DFT results

magnesium zinc oxide Mg2ZnO3 (space group P4/nmm, tetragonal) by DFT (PBEsol) (remark: without LO-TO splitting) → highest optical phonon frequency at Γ 633 cm⁻¹
Al4In2AsSb5 (space group P3m1, trigonal) by PET-OMat-S (machine-learned potential) → formation enthalpy -0.14 eV/atom
strontium cadmium tin oxide SrCdSn2O6 (space group R3, rhombohedral) by DFT (r2SCAN) → electron band mass 0.26 m0
intermetallic WNi2 (space group Immm, orthorhombic) by r2SCAN+rVV10 → mean atomic volume 12.0 A^3/atom
HfPtRhIn (space group F-43m) by hybrid DFT (HSE06) → calculated energy gap 0.00 eV
TiNb2Al9 (space group Fmmm), at 10 GPa by r2SCAN+SOC → electronic density of states near the Fermi level (within about 0.4 eV) 0.254 states/eV per atom
intermetallic MgZr2Al (space group P4/mmm, tetragonal) by DFT (LDA) → bulk modulus 87 GPa
intermetallic Mg3Zr2 (space group R-3m, rhombohedral), +2% biaxial strain in the (0001) plane by hybrid DFT (HSE06) (remark: without LO-TO splitting) → highest optical phonon frequency at Γ 239 cm⁻¹
intermetallic ZrTiCu4In2 (space group P4/mmm, tetragonal) by PET-OMat-S (machine-learned potential) → mean atomic volume 16.0 A^3/atom
CdZr3N (space group Pmmm) by hybrid DFT (HSE06) → electronic density of states near the Fermi level (within about 0.2 eV) 0.410 states/eV per atom
TiSeTe (space group P-3m1, trigonal), on the lattice of HfSeTe by HISS (remark: doubtful) → electronic density of states near the Fermi level (within about 0.2 eV) 0.247 states/eV per atom
LaAuSi (space group P63/mmc) by WC → mean atomic volume 22.8 A^3/atom
Ni2AgCuIn2 (space group P3m1), -2% biaxial strain in the (11-20) plane by r2SCAN+rVV10 → electronic density of states near the Fermi level (within about 0.2 eV) 0.443 states/eV per atom, mean in-plane stress (negative in compression) -4.526 GPa
TaTiSi2C4 (space group P3m1) by PET-OMAD-S (machine-learned potential) → bulk modulus 193 GPa
intermetallic CoCuAl4 (space group R-3m, rhombohedral) by DFT (r2SCAN) → c-axis resistivity scaling figure of merit (ρ0λ) 11.45 10⁻¹⁶ Ω m²
intermetallic Ni2Al3 (space group I4/mmm, tetragonal) by DFT (r2SCAN) (remark: without LO-TO splitting) → highest optical phonon frequency at Γ 389 cm⁻¹
wurtzite AlN (space group P63mc, hexagonal), +3.38% shear strain between [0001] and [11-20] by DFT (PBEsol) → low-frequency dielectric constant 8.6; vs experiment: unstrained AlN (wurtzite, P63mc): static permittivity = 9.14 (300 K, reflectivity)
intermetallic Ta3Mo4 (space group R-3m, rhombohedral) by DFT (PBEsol) → bulk modulus 252 GPa
tantalum aluminum carbide Ta3AlC2 (space group P63/mmc, hexagonal), +1.5% uniaxial strain along [0001], other dimensions held by PET-OMAD-S (machine-learned potential) → strain-induced change in total energy 3.215 meV atom⁻¹, uniaxial stress (tension positive) 5.207 GPa
Zn3HgSTe3 (space group Amm2, orthorhombic) by MACE-MPA-0 (machine-learned potential) → mean atomic volume 29.0 A^3/atom
Ga3In2As4P (space group I-4m2, tetragonal) by DFT (PBEsol) → calculated minimum direct band gap 0.150 eV
Cs2HOCl (space group P21/m) by MACE-MPA-0 (machine-learned potential) → lowest zone-centre optic mode frequency (negative when imaginary) 37.75 cm⁻¹
double perovskite La2MgGeO6, at 15 GPa by hybrid DFT (HSE06) → volumetric change -7.312 %
intermetallic Y2RuAl (space group P4/mmm, tetragonal) by DFT (LDA) → electronic density of states near the Fermi level (within about 0.2 eV) 0.538 states/eV per atom, ⟨vF⟩ 4.630 10⁵ m/s